| compound | space group | case | functional | remark | result | experimental value |
|---|---|---|---|---|---|---|
| Sr$_3$Si$_2$B$_6$O$_{16}$ | P$\bar{1}$, no. 2 | - | r2SCAN | - | mean electron effective mass 0.54 m_e | - |
| FeTeBr$_7$ | P1, no. 1 | - | r2SCAN+U+rVV10 | - | elastic constant (C24) -0.1 GPa; elastic constant (C25) -0.7 GPa; elastic constant (C26) -0.5 GPa; elastic constant (C34) 0.4 GPa; elastic constant (C35) 0.1 GPa; elastic constant (C36) 0.0 GPa | - |
| In$_3$Au$_2$Pd | Cmmm, no. 65 | - | r2SCAN | elastically unstable | elastic constant (C11) 163 GPa; elastic constant (C12) 64.2 GPa; elastic constant (C13) 106 GPa; elastic constant (C22) 70.3 GPa; elastic constant (C23) 63.9 GPa; elastic constant (C33) 181 GPa | - |
| In$_3$MgSr$_2$ | Fmmm, no. 69 | - | r2SCAN | - | width of hyperbolic range 0.18 eV; mean interband ε2 from 800 to 2500 nm 32 | - |
| HfScY | Cmcm, no. 63 | - | r2SCAN | - | absorption of a small sphere in water (400 to 700 nm) 16 μm²/μm³; absorption of a small sphere in water (700 to 1350 nm) 5.6 μm²/μm³ | - |
| Ru$_2$Am$_5$O$_{12}$ | C2/m, no. 12 | - | r2SCAN | - | volume 13.8 Å³/atom | - |
| Ra2PtScO6 | Fm-3m | - | r2SCAN | - | electrons per atom (filled shells, Pt 5d) 7.4; band centre from the Fermi level (filled shells, Pt 5d) -4.48 eV; electrons per atom (filled shells, Sc 3d) 1.3; band centre from the Fermi level (filled shells, Sc 3d) -3.14 eV; electrons per atom (filled shells, O 2p) 5.1; band centre from the Fermi level (filled shells, O 2p) -2.54 eV | - |
| ZrNa$_2$F$_6$ | P2$_1$/c, no. 14 | - | r2SCAN | - | formation energy -3.64 eV/atom | - |
| PaYNaS$_4$ | Imma, no. 74 | - | r2SCAN+rVV10 | - | effective density of valence states at 300 K 5.5e+20 per cm³; distance to the next valence band of its spin 0.00 eV; distance to the valence top of the other spin 2.29 eV | - |
| Zn$_5$PdIr | P4/mmm, no. 123 | iridium-193 Mössbauer spectra | r2SCAN | - | isomer shift against Ir metal (Ir) 0.28 mm/s | - |
| CaNi3Ge2 | P63/mmc | - | r2SCAN | - | quadrupole coupling size (Ge) 16.0 MHz; highest NQR line (Ge) 2.67 MHz | - |
| Ag$_2$BaSiTe$_4$ | I222, no. 23 | - | r2SCAN+rVV10 | - | electrons per atom (filled shells, Ag 4d) 9.9; band centre from the Fermi level (filled shells, Ag 4d) -4.74 eV; electrons per atom (filled shells, Ba 5p) 6.0; band centre from the Fermi level (filled shells, Ba 5p) -14.34 eV; electrons per atom (filled shells, Si 3p) 2.5; electrons per atom (filled shells, Te 5s) 1.8 | - |
| NpLiRbSe$_3$ | P2$_1$/m, no. 11 | - | HSE06 | - | theoretical band gap 2.13 eV | - |
| La2I3Cl3 | P-6 | - | r2SCAN+rVV10 | - | volume 31.7 Å³/atom | - |
| C$_7$H$_{14}$N$_4$O$_3$ | P$\bar{1}$, no. 2 | - | r2SCAN+rVV10 | - | volume 8.1 Å³/atom | - |
| Pt$_5$As | C2/m, no. 12 | - | r2SCAN | - | permittivity at 633 nm (ε1) -7.0; permittivity at 633 nm (ε2) 25 | - |
| AmZnCl$_4$ | I4$_1$/a, no. 88 | - | r2SCAN+rVV10 | - | sizes of spin moments (with spin-orbit coupling, Am) 6.41 μB | - |
| CaNi4AsP2 | P4/mmm | - | r2SCAN | - | electrons per atom (filled shells, Ni 3d) 8.9; band centre from the Fermi level (filled shells, Ni 3d) -2.24 eV; electrons per atom (filled shells, As 4s) 1.6; band centre from the Fermi level (filled shells, As 4s) -12.70 eV; electrons per atom (filled shells, As 4p) 3.9; band centre from the Fermi level (filled shells, As 4p) -5.19 eV | - |
| SnCdLaH | P4/nmm, no. 129 | - | r2SCAN | - | mean Bader basin volume (La) 22.9 Å³; mean Bader basin volume (Cd) 22.6 Å³; mean Bader basin volume (Sn) 30.4 Å³; mean Bader basin volume (H) 8.9 Å³ | - |
| GaPd$_9$Zr$_2$ | P4/mmm, no. 123 | - | r2SCAN | - | reflectance (450 nm) 62 %; reflectance (550 nm) 62 %; reflectance (633 nm) 61 %; reflectance (650 nm) 60 % | - |
| CdRb$_2$Br$_4$ | P2$_1$/m, no. 11 | - | r2SCAN+rVV10 | - | volume 36.5 Å³/atom | - |
| BiGa$_2$Au$_{10}$ | P$\bar{1}$, no. 2 | - | r2SCAN | - | volume 19.2 Å³/atom | - |
| NaCs$_2$Se$_2$ | C2/m, no. 12 | - | r2SCAN+rVV10 | - | electron density of states mass 1.3 m_e; effective density of conduction states at 300 K 3.7e+19 per cm³; distance to the next conduction band 0.76 eV; hole mass 3.8 m_e; hole density of states mass 4.2 m_e; effective density of valence states at 300 K 2.1e+20 per cm³ | - |
| Na3Ca3InP4 | P63mc | - | r2SCAN | - | energy above hull 5 meV/atom; cohesive energy 3.23 eV/atom; density 2.64 g/cm³ | Na3Ca3InP4 (phase not stated): density 2.62 g/cm³ (200 K, hexagonal, X-ray density) |
| AuPd$_{12}$Hf$_3$ | P4/mmm, no. 123 | - | r2SCAN | - | resistivity times mean free path along worst axis 45.9 ×10⁻¹⁶ Ω m² | - |
| Fe$_2$V$_{13}$ | P$\bar{1}$, no. 2 | - | r2SCAN | - | log moment slope with log volume 10.9; hydrostatic bulk modulus 160 GPa | - |
| Al$_3$AgLa | Cmcm, no. 63 | - | r2SCAN | - | mean Bader basin volume (La) 23.6 Å³; mean Bader basin volume (Ag) 29.2 Å³; mean Bader basin volume (Al) 17.5 Å³ | - |
| CuRuY$_3$ | Pmmn, no. 59 | - | r2SCAN | - | mean Bader basin volume (Y) 19.0 Å³; mean Bader basin volume (Ru) 32.9 Å³; mean Bader basin volume (Cu) 28.5 Å³ | - |
| MgAg2In | P4/mmm | - | r2SCAN | - | volume 19.0 Å³/atom | - |
| Sn$_4$PtBa | Cmcm, no. 63 | - | r2SCAN | - | mean Bader charge (Ba) 1.20 e; mean Bader charge (Pt) -1.31 e; mean Bader charge (Sn) 0.03 e | - |
| RuAc$_2$O$_6$H | P2$_1$/c, no. 14 | - | r2SCAN | - | electrons per atom (filled shells, Ac 6d) 1.0; band centre from the valence band top (filled shells, Ac 6d) -3.03 eV; electrons per atom (filled shells, Ac 5f) 0.4; band centre from the valence band top (filled shells, Ac 5f) -2.48 eV; electrons per atom (filled shells, Ru 4d) 5.5; band centre from the valence band top (filled shells, Ru 4d) -3.93 eV | - |
| Sn6SeS5 | C2/m | - | r2SCAN+rVV10 | - | mean Bader basin volume (Sn) 22.2 Å³; mean Bader basin volume (Se) 29.1 Å³; mean Bader basin volume (S) 26.4 Å³ | - |